First-principles data

According to r²SCAN, an In atom (bonded to 6 O; 3.66 Å from the defect) at interstitial H (charge +1; as a hydroxyl; nearest metals Zn at 2.3 Å, Zn at 2.4 Å, Zn at 2.5 Å, Ga at 2.6 Å and In at 2.9 Å) in amorphous InGaZnO4 cooled from the melt at 3 K/ps (remark: not checked against measurements; a learned potential made the glass; includes a lasting rearrangement of the glass; without the cell's charged background, about 0.2 eV higher per unit of positive charge; with the core hole its sign may differ) has an initial-state ΔBE(In 1s) vs. the In mean in the defect-free film of -0.28 eV and an initial-state contribution to the In 1s binding energy shift, referenced to the same atom with no defect present of -0.04 eV.
At the PBEsol on HSE06 geometries level, the Lu_Hf–Cu_i center in monoclinic hafnium oxide in P2_1/c (charge state +1, total spin 1/2, approximate point group C1) shows a net spin magnetization summed over all Cu sites of 0.51 electrons, a net spin magnetization summed over all Hf sites of 0.00 electrons, a net spin magnetization summed over all Lu sites of 0.00 electrons and a net spin magnetization summed over all O sites of 0.49 electrons.
According to r²SCAN, an In atom (bonded to 6 O; 3.62 Å from the defect) (the lower in coupling of 2 such) at an O vacancy (charge 0; the missing O was bonded to 2 In and 1 Ga; nearest metals In at 1.7 Å, In at 1.9 Å, Ga at 2.6 Å, Ga at 3.1 Å and Ga at 3.4 Å) in amorphous phase of In-Ga-Zn-O with 3:2:1 cation stoichiometry (remark: such values missed their lab check, which had only other elements; a learned potential made the glass) has a ¹¹⁵In nuclear quadrupole coupling constant (C_Q) of -324 MHz and a η_Q of 0.54.
At the r²SCAN level, an O atom (bonded to 3 Ga; 2.79 Å from the defect) at an O vacancy holding one H (charge +1; as H on metal; the missing O was bonded to 1 In, 1 Ga and 1 Zn; nearest metals Ga at 1.9 Å, In at 2.2 Å, Zn at 2.2 Å, Ga at 3.4 Å and Ga at 3.6 Å) in amorphous In-Ga-Zn oxide (In:Ga:Zn = 1:4:1) (remark: such values missed their lab check; a learned potential made the glass) shows a ¹⁷O C_Q of 5.27 MHz and a η_Q of 0.19.
At the optB88-vdW//rev-vdW-DF2 level, the dissociation of adsorbed N2O into NO* and N* on Ru(0001) bearing 2.9 trimethylenemethane per nm² (1.02 nm² cell, tmm: trimethylenemethane) (remark: the same calculation in rev-vdW-DF2 missed its lab check on clean surfaces' barriers) shows an E_TS − E_IS, with the adsorbed reactant as initial state of 0.19 eV, a reverse barrier referenced to the products adsorbed separately of 2.19 eV, a transition-state level on the energy profile, with the gas-phase reactant as zero of -0.86 eV and a change in apparent activation energy relative to the clean surface, both measured from the gas phase of 0.29 eV.
At the r2SCAN+rVV10//rev-vdW-DF2 level, CCHCHCHC on N/Ir(111) at an N precoverage of 3.9 atoms/nm² (1.03 nm² surface supercell) (remark: the same calculation in rev-vdW-DF2 missed its lab check on clean surfaces) shows a formation energy w.r.t. CH4(g) + H2(g) of 5.73 eV and a ΔΔE_ads vs. clean surface (positive = weaker binding) of 0.96 eV.
At the DD-PBE0 on HSE06 geometries level, the Ga_As–H_i center in ZB gallium arsenide (charge 0, spin 1/2, about Cs symmetry, nucleus: As with 4 Ga at 2.44 to 2.47 Å, 3.95 Å from the atom with the most spin, mean of 2 alike) shows a Voronoi spin population of the atom of 0.037 electrons.
According to binary-encounter-Bethe (BEB) theory on Hartree-Fock orbitals with an ωB97M-V threshold, gaseous SnMe(SiH3) (name: methyl(silyl)tin) (remark: this method missed its lab check) has a peak electron-impact total ionization cross section (TICS) of 12.4 Å².
According to r²SCAN, interstitial H near the interface of Al2O3 on cation-terminated In0.5Ga0.5As(001) (7.3 Å into the In0.5Ga0.5As from interface 1, the upper cation-terminated (001) face of In0.5Ga0.5As against Al2O3, bonded to 1 As at charge +1, bonded to 1 Ga at charge -1) (remark: one site in one model; the same calculation in HSE06 missed its lab check) has a Hubbard U of the defect level, U_eff, with q = 0 as the middle charge state of -0.52 eV.
According to RPBE//rev-vdW-DF2, the conversion of adsorbed CoCl2 and adsorbed SiCl3 into adsorbed CoCl and adsorbed SiCl4 on Co/Si-terminated CoSi2(110) (remark: the saddle is only one stage's, and another may be higher; a much lower path may exist; DFT didn't follow the whole path) has an activation energy relative to the separately adsorbed reactants of 2.07 eV.
At the r2SCAN+rVV10 level, a free-standing (101) film of 6 cation layers cut from tetragonal (P42/nmc) ZrO2 (indexed on a 3.6 × 3.6 × 5.2 Å cell, 1×2 cell, bare, doped with 2 Al for Zr and 1 O vacancy per 91 Å² cell, dopants in the outermost cation layer) (remark: this method missed its lab check) shows an E_seg (referenced to the film center, negative if favorable) of -0.431 eV per Al.
At the r2SCAN ΔSCF on r2SCAN+rVV10 geometries level, a surface Al atom (bonded to 9 Al, and to C of the adsorbate; 0.1 Å above the adsorbate-free surface's top heavy atom) beside reacted hexafluorobutadiene (split into 2 × F (on Al) and C4F4 (on Al)) on bare Al(111) (coverage 0.91 per nm²) (remark: its lab check passed, but had no case like this; other products may be lower) shows a BE(Al 2p3/2) relative to the Fermi edge with single-line experimental calibration of 72.77 eV, an Al 2p3/2 relative binding energy (substrate line set to zero) of 0.12 eV, a ΔBE_initial(Al 2p3/2) vs. substrate peak of 0.08 eV and a final-state relaxation term in BE(Al 2p3/2) − BE(substrate Al 2p3/2) of 0.04 eV.